Simulation summary

According to DFT (PBEsol), monoclinic ordered SiS0.5Se1.5 in C2, no. 5 has a mean distance from the Si site to its 4 nearest neighbours of 2.256 Å.

According to DFT (PBE), monoclinic IrCoSi2 in P21, no. 4 has a mean distance from the Si site to its 4 nearest neighbours of 2.427 Å.

At the DFT (PBEsol) level, monoclinic ZnAl2SiN4 in Pm, no. 6 shows a mean distance from the Si site to its 4 nearest neighbours of 1.781 Å.

According to DFT (PBEsol), SnSi7 in Cm has a mean distance from the Si site to its 4 nearest neighbours of 2.396 Å.